Calculated properties

1. WB4 in P63/mmc, (10-10) surface, 7.6 Å film: PBEsol surface energy 3.12 J/m2
2. FrCuO in Cmcm, (100) surface, 15.2 Å film: PET-MAD-S 1.6 (machine-learned potential) surface energy 0.26 J/m2